gaseous CF3CH=CHCF3⁻, doublet, anion of: (E)-1,1,1,4,4,4-hexafluoro-2-butene | ωB97X-D3(BJ) | Hirshfeld spin population on each C atom that bears no H 0.08 | ρ_spin per CH group (Hirshfeld) 0.35